Calculated properties

crystal & space group & system & functional & result \\
\hline
As$_{2}$BaCuMg & #119 & - & PBEsol & resistivity times mean free path, ρλ (in the basal plane) 23.04 10⁻¹⁶ Ω m²; resistivity times mean free path, ρλ (along c) 18.38 10⁻¹⁶ Ω m²; Poisson's ratio (Hill average) 0.286; longitudinal speed of sound in a polycrystal 4.011 km/s; transverse speed of sound in a polycrystal 2.197 km/s; elastic Debye temperature 260.1 K \\
Y3AuAg2 & P-3m1 & - & PBEsol & resistivity times mean free path, ρλ (in the basal plane) 13.20 10⁻¹⁶ Ω m²; resistivity times mean free path, ρλ (along c) 13.81 10⁻¹⁶ Ω m²; Poisson's ratio (Hill average) 0.328; longitudinal speed of sound in a polycrystal 3.908 km/s; transverse speed of sound in a polycrystal 1.980 km/s; elastic Debye temperature 233.2 K \\
PdPtZnZr & #119 & - & PBEsol & resistivity times mean free path, ρλ (in the basal plane) 34.02 10⁻¹⁶ Ω m²; Poisson's ratio (Hill average) 0.375 \\
CuPtW & #187 & on the lattice of NbPtCu & r2SCAN & resistivity times mean free path, ρλ (in the basal plane) 16.27 10⁻¹⁶ Ω m²; resistivity times mean free path, ρλ (along c) 7.302 10⁻¹⁶ Ω m² \\
WNi2Au & P4/mmm & on the lattice of WNi2Cu & PBEsol & resistivity times mean free path, ρλ (in the basal plane) 7.411 10⁻¹⁶ Ω m²; resistivity times mean free path, ρλ (along c) 10.40 10⁻¹⁶ Ω m² \\
trigonal BaSi$_{2}$ & #164 & at 6 GPa & PBEsol & resistivity times mean free path, ρλ (in the basal plane) 15.51 10⁻¹⁶ Ω m²; resistivity times mean free path, ρλ (along c) 24.07 10⁻¹⁶ Ω m² \\
Ag$_{3}$CaGe & #99 & - & PBEsol & resistivity times mean free path, ρλ (in the basal plane) 13.17 10⁻¹⁶ Ω m²; resistivity times mean free path, ρλ (along c) 15.23 10⁻¹⁶ Ω m²; Poisson's ratio (Hill average) 0.365; longitudinal speed of sound in a polycrystal 3.719 km/s; transverse speed of sound in a polycrystal 1.716 km/s; elastic Debye temperature 210.6 K \\
WP & P-6m2 & - & r2SCAN & resistivity times mean free path, ρλ (in the basal plane) 12.35 10⁻¹⁶ Ω m²; resistivity times mean free path, ρλ (along c) 8.177 10⁻¹⁶ Ω m²; energy relative to the Pnma structure -31.53 meV/atom \\
Y2Ir3Cu & R-3m & - & PBEsol & resistivity times mean free path, ρλ (in the basal plane) 11.70 10⁻¹⁶ Ω m²; resistivity times mean free path, ρλ (along c) 12.08 10⁻¹⁶ Ω m²; Poisson's ratio (Hill average) 0.327; longitudinal speed of sound in a polycrystal 4.635 km/s; transverse speed of sound in a polycrystal 2.352 km/s; elastic Debye temperature 305.1 K \\
P$_{2}$Pd$_{2}$Zr & #164 & - & PBEsol & resistivity times mean free path, ρλ (in the basal plane) 9.636 10⁻¹⁶ Ω m²; resistivity times mean free path, ρλ (along c) 7.894 10⁻¹⁶ Ω m²; Poisson's ratio (Hill average) 0.335; longitudinal speed of sound in a polycrystal 5.684 km/s; transverse speed of sound in a polycrystal 2.829 km/s; elastic Debye temperature 374.1 K \\
TiZn & #123 & - & r²SCAN+SOC & resistivity times mean free path, ρλ (in the basal plane) 7.895 10⁻¹⁶ Ω m²; resistivity times mean free path, ρλ (along c) 13.07 10⁻¹⁶ Ω m² \\
Pd$_{4}$W & #87 & - & PBEsol & resistivity times mean free path, ρλ (in the basal plane) 11.92 10⁻¹⁶ Ω m²; resistivity times mean free path, ρλ (along c) 10.55 10⁻¹⁶ Ω m²; Poisson's ratio (Hill average) 0.327; longitudinal speed of sound in a polycrystal 5.179 km/s; transverse speed of sound in a polycrystal 2.629 km/s; elastic Debye temperature 359.5 K \\
Ag$_{2}$AuPt & #187 & - & PBEsol & resistivity times mean free path, ρλ (in the basal plane) 7.948 10⁻¹⁶ Ω m²; resistivity times mean free path, ρλ (along c) 14.34 10⁻¹⁶ Ω m²; Poisson's ratio (Hill average) 0.373; longitudinal speed of sound in a polycrystal 3.879 km/s; transverse speed of sound in a polycrystal 1.743 km/s; elastic Debye temperature 231.4 K \\
AlCuNi$_{2}$ & #119 & - & r²SCAN+rVV10 & resistivity times mean free path, ρλ (in the basal plane) 11.86 10⁻¹⁶ Ω m²; resistivity times mean free path, ρλ (along c) 5.800 10⁻¹⁶ Ω m² \\
W3Ge & P4/mmm & on the lattice of V3Ge & r2SCAN & resistivity times mean free path, ρλ (in the basal plane) 6.426 10⁻¹⁶ Ω m²; resistivity times mean free path, ρλ (along c) 7.288 10⁻¹⁶ Ω m² \\
MoPt & P4/mmm & - & r²SCAN+rVV10 & resistivity times mean free path, ρλ (in the basal plane) 6.189 10⁻¹⁶ Ω m²; resistivity times mean free path, ρλ (along c) 9.122 10⁻¹⁶ Ω m² \\